Simulation summary

Within r2SCAN, the (010) surface of Ba2Zn2PAsO [Cm] (8.1 Å film) is found to have a theoretical VBM–CBM gap of 1.3 eV.
Within mBEEF, a neutral In vacancy in La7In [Fm-3m] (32-atom cell) is found to have a D(E) averaged from about 0.4 eV below to about 0.4 eV above E$_{F}$ of 1.359 states/eV per atom.
Within PBEsol, Ga$_{2}$Sn$_{2}$Bi [I4/mmm] is found to have a D(E) averaged from about 0.4 eV below to about 0.4 eV above E$_{F}$ of 0.527 states/eV per atom.
Within LDA, Ti$_{2}$VCN$_{2}$ [I4/mmm] is found to have a D(E) averaged from about 0.4 eV below to about 0.4 eV above E$_{F}$ of 0.427 states/eV per atom.
Within r2SCAN, a (101) film of BaMg (about 12 Å thick, with La for the outermost Ba) is found to have a work function of 3.2 eV.
As substituting for Bi (site 2 of 2) in Bi2SbSe3 [P-3m1] (1 in 12) was studied in r2SCAN+D3(BJ)-ATM, where its substitution energy equals 0.9 eV.
Within HSE12s, a 2D sheet of ZrSn$_{2}$S$_{2}$Se$_{4}$ [Cm] (1L) (remark: doubtful) is found to have an ionization potential of 6.7 eV.
Within LDA, Be6SeS5 [P31m] is found to have a conduction-band effective mass of 0.52 m_e.
The (100) surface of Pb$_{3}$Sn$_{2}$S$_{3}$Se$_{2}$ [I4mm] (t$_{film}$ = 8.4 Å) was studied in HSE06, where its electron affinity equals 3.4 eV.
Within LAK, Sn6B3O9BrCl2 [R3] is found to have a reciprocal of the direction-averaged inverse hole effective mass of 1.157 m_e and a ΔH$_{mix}$ relative to Sn$_{2}$BO$_{3}$Br (P321) and Sn$_{2}$BO$_{3}$Cl (P321) of 1.980 meV atom⁻¹.
Within PBEsol, Ru on the Ge site in Fe$_{2}$CoGe [F-43m] (substituted fraction x = 1/8) is found to have a substitution energy of 1.6 eV.
Within PBEsol, a (11-20)-oriented film of CaNiSi$_{2}$ (thickness: approx. 8 Å, indexing: ordered cell, substitution: Ba for outermost Ca) is found to have a work function of 2.9 eV.
A neutral In vacancy (site 1 of 2) in In3GaTe4 [Cmmm] (32-atom cell, from the pure elements) was studied in r2SCAN, where its energy of formation equals 0.3 eV.
Within r2SCAN, HfNbC [Cm] is found to have a D(E) averaged from about 0.4 eV below to about 0.4 eV above E$_{F}$ of 0.626 states/eV per atom and a maximum zone-centre vibrational frequency of the computational cell of 635.8 cm^-1.
ordered Cd$_{0.8}$Zn$_{0.2}$Se [I-4] was studied in PET-OMat-S (machine-learned potential), where its incompressibility equals 46 GPa.
The (0001) surface of Mg$_{3}$YCu$_{3}$ [P6$_{3}$/m] (t$_{film}$ = 4.4 Å) was studied in PET-MAD-S 1.6 (machine-learned potential), where its γ$_{surf}$ equals 1.1 J/m2.
Zn on the Pd site (site 3 of 3) in vysotskite (palladium sulfide) [P4$_{2}$/m] (substituted fraction x = 1/16) was studied in r2SCAN, where its length of lattice vector a equals 6.475 Å, its lattice constant c equals 6.665 Å, its mean distance between the dopant and its 4 nearest neighbours equals 2.419 Å and its relative change in volume per atom equals 0.458 %.
Zn on the Cu site in Pt$_{2}$CuAl [Pmmm] (substituted fraction x = 1/8) was studied in HSE06 (remark: doubtful), where its substitution energy equals -0.7 eV.
Within HSE03, the (001) surface of Hf$_{6}$CuZn$_{5}$ [Immm] (t$_{film}$ = 6.9 Å) (remark: doubtful: it includes the strain energy of another functional's geometry) is found to have a γ$_{surf}$ of 1.8 J/m2.
Within vdW-DF-C09, Ti$_{2}$Nb$_{2}$MoNi [P4mm] (remark: doubtful: it includes the strain energy of another functional's geometry) is found to have a ΔH$_{mix}$ relative to Ti$_{4}$MoNi (P4/mmm) and Nb$_{4}$MoNi (P4/mmm) of -22.84 meV atom⁻¹.
A neutral Se-on-S antisite (site 2 of 2) in Cd$_{8}$S$_{3}$Se$_{3}$Te$_{2}$ [Pm] (periodic cell with 32 atoms) was studied in LDA, where its theoretical occupied-unoccupied gap equals 0.180 eV.
BaCuSi [P4/nmm] was studied in HSE12+SOC, where its theoretical VBM–CBM gap equals 0.0 eV.
Within r2SCAN+D3(BJ)-ATM, Sn on the Al site in Sr$_{2}$AlBiO$_{6}$ [P2$_{1}$/c] (substituted fraction x = 1/4) is found to have a substitution energy of 3.6 eV.
Co on the Ag site in rock salt silver chloride [Fm-3m] (substituted fraction x = 1/16) was studied in HISS (remark: doubtful), where its theoretical largest eigenvalue gap in the neighborhood of the Fermi level equals 1.523 eV. When undoped AgCl (Fm-3m) is measured, the band gap is 3.3 eV (approximate).